First-principles data

According to r2SCAN+rVV10, the (011) AsCdPSn surface in I2₁2₁2₁ (terminated by half a layer of As, with Cd beneath, from the bulk band edges) has an IP of 4.69 eV. At the r²SCAN level, the (100) BCuTi surface in Cmcm (BCuTi-terminated, with BCuTi beneath) shows a surface energy γ of 2.98 J m⁻².